Computed values

- B-type CoSi2 contact to 2.5 × 10²⁰ cm⁻³ doped Si with 1/3 monolayer of B in atomic plane 2: VASP (PBE) depth of the Fermi level in the slab's own bands 0.069 eV, log10 of ρc for the n-type contact -8.39 Ω cm², log10 specific contact resistivity, p-type -9.16 Ω cm²